r²SCAN gives S substituting for C in Nb4WCN4 (space group P3m1) (1 in 4) a substitutional energy of -0.15 eV.